Computed values

We ran DFT-r2SCAN on an In atom (neighbours O at 2.07, 2.07, 2.11 and 2.20 Å; nearest metal Ga at 3.21 Å; 2.62 Å from the defect) at an O vacancy (charge +2; the missing O was bonded to 3 In; nearest metals In at 2.4 Å, In at 2.6 Å, In at 2.9 Å, Zn at 3.1 Å and In at 4.0 Å) in low-density amorphous InGaZnO4 (4.75 g/cm³) (remark: not checked against measurements; a learned potential made the glass; without the cell's charged background, about 0.2 eV higher per unit of positive charge; with the core hole its sign may differ) and found that its initial-state In 1s core-level binding energy shift relative to the In average in the defect-free film is 0.87 eV and its initial-state In 1s core-level binding energy shift relative to the same atom in the defect-free structure is 0.89 eV.